DFT results

## ZrO₂ in the amorphous state, reaction Zr-O + H2 → Zr-H + H-O of one molecule with one Zr-O bond, bond selected as typical, Zr–O distance 2.12 Å, first shell of 7 O for the attacked Zr and 3 Zr for the leaving O, Zr–O–Zr angles involving the bond 107°, 108°
r²SCAN+rVV10 results
remark: a learned potential made the glass
ZPVE contribution to the reactant-complex energy (w.r.t. the infinitely separated molecule and glass): 0.20 eV

## silicon-rich a-SiN:H ([H] = 13 at.%, cell composition Si₅₂N₅₆H₁₆), reaction Si-N + H2O → Si-OH + H-N of one molecule with one Si-N bond, bond selected as typical, Si–N distance 1.71 Å, first shell of 4 N for the attacked Si and 3 Si for the leaving N, Si–N–Si angles involving the bond 105°, 117°
r²SCAN+rVV10 results
remark: the glass is a bond-switching model
ZPVE contribution to the reactant-complex energy (w.r.t. the infinitely separated molecule and glass): 0.07 eV

## P2O5-SiO2 glass with an atomic ratio Si:P of 8:1 (model composition Si₃₂P₄O₇₄), reaction P-O + H2 → P-H + H-O of one molecule with one P-O bond, at a representative 1.55 Å P–O bond, attacked P coordinated by 4 O, leaving O by 1 P and 1 Si, P–O–Si angle 145°
r²SCAN+rVV10 results
remark: the glass is a bond-switching model
ZPVE contribution to the reactant-complex energy (w.r.t. the infinitely separated molecule and glass): 0.15 eV
zero-point contribution to the energy of reaction (referenced to the isolated molecule and pristine glass): 0.27 eV

## amorphous hydrogenated silicon carbonitride (a-SiCN:H) containing 39 at.% hydrogen (Si₃₆N₂₂C₂₈H₅₄ model), reaction Si-H + HBr → Si-Br + H2 of one molecule with one Si-H bond, for one typical Si–H bond of length 1.49 Å, with Si bound to 2 H and 2 C and the departing H bound to 1 Si
r²SCAN+rVV10 results
remark: the glass is a bond-switching model
ZPVE contribution to the reactant-complex energy (w.r.t. the infinitely separated molecule and glass): 0.03 eV
zero-point energy correction to the transition-state energy relative to the free gas and the empty glass: 0.01 eV
ZPE of products minus ZPE of reactants (free gas and empty glass as reactants, by-product removed to the gas phase): -0.09 eV